Computed values

| Crystal | System | Functional | Remark | Energy of the final state relative to the neutral passivated site alone and an electron at the conduction edge of Si0.5Ge0.5 [eV] |
|---|---|---|---|---|
| Ge-centred dangling bond with Si₂Ge back-bonds near the SiO$_2$/Si$_{0.5}$Ge$_{0.5}$(001) interface with Si$_{0.5}$Ge$_{0.5}$ at its own relaxed lattice constant | 0.5 Å into the Si0.5Ge0.5 from interface 2, total charge -1, reaction: Ge-H → H in one of that atom's back bonds | r2SCAN | one path at one site in one model; the products have a lower arrangement; the same calculation in HSE06 missed its lab check | 1.55 |